a Ge adatom on Cu(100) was studied in RPBE (remark: not checked against measurements), where its ΔE_ads from the free atom (negative = exothermic) equals -3.598 eV. CaTiO3 perovskite with 2 Er on Ti sites and 1 oxygen vacancy per 8 f.u. (lowest-energy configuration found, zero stress, space group P1, pseudocubic axes a ≤ b ≤ c, single-domain response at 0 K and constant strain) was studied in DFT-LDA (remark: the same calculation in r2SCAN+rVV10 missed its lab check; the cell is polar, so this may be a frozen ferroelectric's response; r2SCAN+rVV10 overestimates undoped CaTiO3's permittivity), where its mean zero-frequency dielectric permittivity ε(0) equals 36.9, its a-axis static dielectric constant equals 41.6, its static relative permittivity along the b axis equals 46.2 and its static k value in the c direction equals 22.9. The etch step H(g) → H (on the site's neighbour Si), with the surface's Si-Si parted (the first reaction of H• near the Si-Si back bond of (*Si)2(*SiH)SiH; biaxially strained by +2%) on Si(100)-(2×1), with one H on each dimer atom (1.23 nm² cell) was studied in r2SCAN+rVV10 (remark: this method missed its lab check on barriers; another bond may react more easily; no saddle was found; semilocal DFT tends to lower or remove radicals' barriers), where its reaction barrier relative to the initial structure of the pathway equals 0.00 eV. diffusion of subsurface H toward the Si-terminated Mo3Si(110) surface (H coverage 10.3 nm⁻² (7 atoms/cell), the most weakly held atom returning from its lowest-energy site at depth ≤2.15 Å to its lowest-energy surface site, the rest remaining adsorbed, no tunneling) was studied in BEEF-vdW + harmonic transition-state theory on rescaled rev-vdW-DF2 geometries and vibrations (remark: not checked against measurements; a lower route may have been missed), where its log10 k (k in s⁻¹) at 200 °C equals 9.6, its log10 k (k in s⁻¹) at 300 °C equals 10.3 and its log10 k (k in s⁻¹) at 400 °C equals 10.7. Mn_Si in 3C-SiC (3C polytype, charge 0, spin 3/2, about Cs symmetry, nucleus: Si with 4 C at 1.88 to 1.89 Å, 3.09 Å from the atom with the most spin, mean of 2 alike, the lower in isotropic coupling's size of 2 such) was studied in DD-PBE0 on HSE06 geometries (remark: the isotropic part lacks core polarization), where its ²⁹Si isotropic hf coupling (A_xx + A_yy + A_zz)/3 equals -9.85 MHz and its anisotropic ²⁹Si hyperfine constant b (A∥ = a + 2b) equals -0.74 MHz. The Mg_Al–V_N center in wurtzite AlN (charge -1, spin 1/2, about Cs symmetry, nucleus: N with 3 Al at 1.85 Å and 1 Mg at 2.07 Å, 4.87 Å from the atom with the most spin) was studied in r2SCAN on HSE06 geometries (remark: in a test radical the isotropic part was over 25% off the all-electron value), where its isotropic hyperfine parameter A_iso of ¹⁴N equals 3.64 MHz and its dipolar hyperfine coupling T of ¹⁴N (A∥ = A_iso + 2T) equals 0.31 MHz. Within hybrid DFT (HSE06), C on S's site in 3R-MoS2 [R3m] (on the 3a site with 3 Mo neighbours at a mean 2.40 Å) is found to have a classical electron capture barrier for charge state 0 of 0.31 eV. The etch step (*Ge)GeCl3 → *GeCl + GeCl2(g) (GeCl2 leaving; once the site has reacted with 2 HCl) on Ge(100)-(2×1), with one H on each dimer atom (1.28 nm² cell) was studied in RPBE//r2SCAN+rVV10 (remark: r2SCAN+rVV10 missed its lab check on barriers; may include the relief of strain in an etched pit), where its reverse barrier from the adsorbed products equals 0.64 eV. Within r2SCAN+rVV10, the band of the skeletal bend at Hf bonded to six O (mixed with the Mo-O stretch of O bonded to two Hf and Mo; skeletal bend at Mo bonded to Cl and five O; one mode per cell) at the reacting site before the step O-H* + O-MoO2Cl* → (O)2MoO2* + HCl (earlier: MoO2Cl2 binds at O-H and loses Cl as HCl) on (001) facet of monoclinic HfO2 hydroxylated to 7.6 bridging OH sites per nm² (1.1 nm² supercell) (remark: such values missed their lab check in r2SCAN+rVV10; less sure, as it couples to atoms that were held) is found to have a wave number (harmonic) of 630 1/cm and a harmonic wavenumber with deuterium substituted for hydrogen of 637 1/cm. the bimolecular gas-phase exchange MoBr4 + BCl3 → MoBr3Cl + BBrCl2 was studied in ωB97M-V//ωB97X-D3(BJ), where its Eckart tunneling correction factor for the highest transition state at 100 °C equals 1, its Eckart tunneling correction factor for the highest transition state at 200 °C equals 1, its Eckart tunneling correction factor for the highest transition state at 300 °C equals 1 and its Eckart tunneling correction factor for the highest transition state at 400 °C equals 1. Within HSE06 on r2SCAN geometries, a Zn atom (bonded to 5 O; 3.36 Å from the defect) at an O vacancy (charge +2; the missing O was bonded to 4 Zn; nearest metals Zn at 1.9 Å, Zn at 2.0 Å, Zn at 2.3 Å, Zn at 2.4 Å and Ga at 2.9 Å) in Ga-Zn-O in the amorphous phase (Ga:Zn at. ratio 1:5) (remark: such values missed their lab check; a learned potential made the glass) is found to have a C_Q (e²qQ/h) of ⁶⁷Zn of 17.5 MHz. the saddle point for the gas-phase SiHCl(OH)2 + H2O → SiH(OH)3 + HCl protonolysis reaction (singlet pathway) was studied in ωB97X-D3(BJ), where its length of the forming H–Cl bond equals 2.13 Å and its Mayer bond index for the forming H-Cl bond equals 0.12. Within rev-vdW-DF2, the reaction Ta(NH3)I5* → Ta(NH2)(HI)I4* on N-terminated ε-TaN(10-11) (remark: this method missed its lab check; the path may rise further; only an estimate, as no saddle converged; further bonds break past the saddle; the top lies below the separated reactants or products) is found to have an E_a from the adsorbed reactant of 0.57 eV. An O atom (bonded to 1 In, 2 Ga and 1 Zn; 3.20 Å from the defect) at an O vacancy holding one H (charge -1; as H on metal; the missing O was bonded to 2 Ga and 2 Zn; nearest metals Zn at 1.8 Å, Zn at 2.2 Å, Ga at 2.7 Å, Ga at 3.1 Å and Ga at 3.4 Å) in amorphous indium gallium zinc oxide with an atomic ratio of In:Ga:Zn = 1:3:6 was studied in DFT (r2SCAN) (remark: not checked against measurements; a learned potential made the glass; it may ionize in a larger cell; metals trap two of the electrons, and in HSE06 such forms are almost never as stable as charge +1; without the cell's charged background, about 0.2 eV higher per unit of positive charge; with the core hole its sign may differ), where its initial-state O 1s core-level binding energy shift relative to the O average in the defect-free film equals 0.42 eV and its change in the atom's initial-state O 1s binding energy on introducing the defect equals -0.48 eV. Within ωB97M-V/SMD//B3LYP-D4, the bond-cleaving attack of HF, accompanied by H3PO4, on the Si–N bond of the Si3N4 cluster model Si(NH2)2(OH)-N(SiH3)2 in water (reactants plus 3 explicit H2O, preformed etchant complex conc. 1 M, associative mechanism) (remark: this method missed its lab check; the change with temperature is unreliable; probably overstates the barrier, as another protonated group would leave first; ωB97M-V's Si-N barriers are far below those from measured etch rates) is found to have a ΔG‡ at 80 °C (maximum rise in G from the reactants or any prior minimum) of 45.1 kJ/mol, a log10 k (Eyring, per bond, k in s⁻¹, 80 °C, 1 M preassociated etchant) of 6.2, a ΔG‡ at 160 °C (maximum rise in G from the reactants or any prior minimum) of 47.2 kJ/mol and a log10 k (Eyring, per bond, k in s⁻¹, 160 °C, 1 M preassociated etchant) of 7.3. the aqueous cleavage of the Si-O bond of Si(OH)3-OPO(OH)2 (a cluster model of phosphosilicate glass) by HF with HCl (with 3 extra waters treated explicitly, 1 mol L⁻¹ preassembled etchant, via an associative path other than the lowest path identified) was studied in PBE0-D3(BJ)/SMD//B3LYP-D4 (remark: this method missed its lab check), where its ΔG‡ at 25 °C (maximum rise in G from the reactants or any prior minimum) equals 52.1 kJ/mol. The Ca_Ga–V_Ga center in beta-Ga2O3 (Ga sites: CN = 4 to O, d_avg = 1.84 Å, and CN = 4 to O, d_avg = 1.84 Å, M = 4 μB (q = +2), 3 μB (q = +1), metastable at q = +1) was studied in DFT (r2SCAN) (remark: it has rearranged away from the named sites; one charge is never the lowest (negative U); the same atoms are lower as another defect; the spin is unsure; one charge would lose its carrier to a band; such values missed their lab check), where its effective phonon frequency ħΩ for charge state +2 in the +2/+1 configuration coordinate diagram equals 30 meV, its relaxation energy in charge state +1, from the equilibrium geometry of charge state +2 equals 0.83 eV, its HR factor, q = +1, starting at the q = +2 geometry equals 18 and its effective phonon frequency ħΩ for charge state +1 in the +2/+1 configuration coordinate diagram equals 37 meV. Within B3LYP-D4/C-PCM, the first transition state in the aqueous cleavage of the Si-O bond of Si(NH2)3-OSiH3 (a cluster model of silicon oxynitride) by water (helped by NH3) (3 further explicit waters, etchant at 1 mol/L, associative path; at this point: Si-O forms and H transfer) is found to have an internuclear distance of the scissile Si–O bond to the leaving group of 1.742 Å, a magnitude of the imaginary wavenumber of 586 1/cm, a length of the forming Si–O bond of 1.962 Å and an angle θ between the incipient bond and the bond to the leaving group (LG) of 179 deg. Within HISS, low-density amorphous InGaZnO4 (mass density 5.24 g/cm³) containing an Cl_i defect (where the charge -1 state is a chloride ion with Cl bound to one Zn at 2.39 Å and one In at 2.79 Å, Fermi energy at the conduction band edge, relative to half a Cl2 molecule) (remark: a learned potential made the glass; not checked against measurements; one site in one model) is found to have a formation energy in charge state -1 of -1.87 eV. Within DFT (r2SCAN), a Ga atom (with a share of the trapped electrons; neighbours O at 1.90, 1.95 and 2.04 Å; nearest metal In at 2.66 Å; 2.61 Å from the defect) at interstitial H (charge -1; as a hydroxyl; nearest metals Ga at 2.4 Å, Ga at 2.6 Å, Ga at 2.7 Å, Ga at 2.7 Å and Ga at 2.8 Å) in amorphous In-Ga oxide (In:Ga = 1:5) (remark: not checked against measurements; a learned potential made the glass; metals trap two of the electrons, and in HSE06 such forms are almost never as stable as charge +1; without the cell's charged background, about 0.2 eV higher per unit of positive charge; with the core hole its sign may differ) is found to have an initial-state Ga 1s core-level binding energy shift relative to the Ga average in the defect-free film of 0.42 eV and a change in the atom's initial-state Ga 1s binding energy on introducing the defect of -0.35 eV. An In atom (bonded to 6 O; 2.99 Å from the defect) at interstitial H (charge +1; as a hydroxyl; nearest metals Zn at 2.3 Å, In at 2.7 Å, Zn at 2.8 Å, In at 2.9 Å and Zn at 3.0 Å) in amorphous In-Zn oxide (In:Zn = 1:2) was studied in DFT (r2SCAN) (remark: not checked against measurements; a learned potential made the glass; includes a lasting rearrangement of the glass; without the cell's charged background, about 0.2 eV higher per unit of positive charge; with the core hole its sign may differ), where its initial-state In 1s core-level binding energy shift relative to the In average in the defect-free film equals 0.15 eV and its change in the atom's initial-state In 1s binding energy on introducing the defect equals -0.01 eV. The reaction NH2(g) + H* → NH3(g) (abstraction by a radical) at a surface C atom on diamond(111) covered with H (surface cell area 0.88 nm²) was studied in r2SCAN+rVV10, where its zero-point correction to E_a from the adsorbed state equals -0.08 eV, its ZPE correction to the transition state energy, referenced to the separated reactants equals -0.04 eV, its ZPE contribution to the adsorption energy of the precursor state before reaction equals 0.05 eV and its zero-point energy correction to the reaction energy from the separated reactants to the separated products equals 0.07 eV. adsorbed RhF2 on RhAl(110) (mixed Al/Rh termination, Cl precoverage 3.0 nm⁻²) (1.01 nm² surface supercell) was studied in rev-vdW-DF2, where its shortest bond from adsorbate Rh to surface Rh equals 2.64 Å, its smallest bond length between Rh of the adsorbate and Al of the surface equals 2.81 Å, its smallest bond length between F of the adsorbate and Al of the surface equals 1.80 Å and its longest rhodium-fluorine bond length in the adsorbate equals 2.05 Å. Within ωB97M-V/SMD//B3LYP-D4, the reaction of Ga(NH2)2(NH3)–NHGa(NH2)2(NH3) (model compound for GaN) with HF and the H3O⁺ ion that cleaves the Ga–N linkage in water (3 additional explicit water molecules, 1 M preassociated etchant, incoming ligand binds to the metal first) (remark: this method missed its lab check; the change with temperature is unreliable; the metal has fewer neighbors than in many solids, so may react far more easily than its film; the metal may hold too few waters; ωB97M-V's barriers on metals are below measured ones; forms with a further bridge, which can be much lower, were left out) is found to have a ΔG‡ at 80 °C (maximum rise in G from the reactants or any prior minimum) of 66.9 kJ/mol and a log10 k (Eyring, per bond, k in s⁻¹, 80 °C, 1 M preassociated etchant) of 3.0.